Relaxed structures from a DFT study of the aqueous equilibrium [SiO2(OH)2]²⁻ + C9H7NO ⇌ [SiO2(C9H6NO)(OH)]²⁻ + H2O; ligand, in any protonation state: 8-hydroxyquinolinate

They can include metastable forms and fragments. Learned potentials proposed many of the starting structures.

A dissolved species (9 C, 7 H, 1 N, 4 O and 1 Si atoms, charge -2, singlet), relaxed in B3LYP-D4 in a continuum of water:
22
pbc="F F F"
Si 0.428 -0.628 3.451
O 0.488 0.1 1.864
C 0.048 -0.396 0.706
C -0.49 -1.674 0.572
C -0.939 -2.155 -0.679
C -0.861 -1.377 -1.816
C -0.319 -0.068 -1.727
C -0.209 0.789 -2.854
C 0.325 2.05 -2.705
C 0.751 2.456 -1.416
N 0.666 1.691 -0.344
C 0.142 0.44 -0.467
H -0.564 -2.313 1.453
H -1.353 -3.165 -0.735
H -1.206 -1.746 -2.784
H -0.552 0.431 -3.828
H 0.423 2.734 -3.551
H 1.178 3.456 -1.279
O 1.419 -1.869 3.477
O 1.163 0.641 4.311
O -1.102 -0.775 3.861
H 0.563 1.378 4.492

A dissolved species with 12 outer waters (9 C, 31 H, 1 N, 16 O and 1 Si atoms, charge -2, singlet), relaxed in B3LYP-D4 in a continuum of water:
58
pbc="F F F"
Si -0.164 -0.166 1.353
O 0.185 0.139 -0.283
C -0.289 -0.441 -1.395
C -0.763 -1.745 -1.437
C -1.236 -2.305 -2.646
C -1.239 -1.577 -3.818
C -0.762 -0.239 -3.813
C -0.735 0.573 -4.977
C -0.267 1.866 -4.9
C 0.175 2.353 -3.647
N 0.168 1.628 -2.544
C -0.286 0.344 -2.596
H -0.76 -2.346 -0.527
H -1.601 -3.336 -2.641
H -1.601 -2.008 -4.754
H -1.09 0.156 -5.924
H -0.234 2.516 -5.776
H 0.546 3.38 -3.558
O 0.676 -1.437 1.825
O 0.476 1.227 2.022
O -1.754 -0.211 1.525
H -0.165 1.897 2.385
O 4.513 -2.621 1.916
H 3.917 -2.12 2.539
H 4.624 -3.494 2.322
O -3.383 -2.245 1.095
H -4.08 -1.856 0.547
H -2.736 -1.494 1.247
O 2.387 -2.453 0.052
H 3.176 -2.6 0.616
H 1.716 -2.062 0.685
O 0.84 3.046 -0.266
H 0.866 2.417 0.481
H 0.641 2.468 -1.058
O -1.308 3.054 2.924
H -2.012 2.414 3.185
H -1.571 3.367 2.025
O -1.819 3.704 0.27
H -0.876 3.547 0.026
H -2.275 2.86 0.034
O 2.76 -1.223 3.431
H 1.942 -1.307 2.85
H 2.99 -0.272 3.351
O -3.015 0.96 3.49
H -2.547 0.47 2.74
H -3.927 1.08 3.187
O -0.445 -3.766 2.323
H -0.033 -2.869 2.128
H 0.258 -4.403 2.135
O -3.059 1.276 -0.227
H -2.828 0.937 -1.104
H -2.555 0.69 0.419
O 3.103 -0.515 -1.747
H 2.843 -1.216 -1.095
H 3.963 -0.804 -2.083
O 3 1.55 2.942
H 3.563 1.736 2.176
H 2.084 1.475 2.572
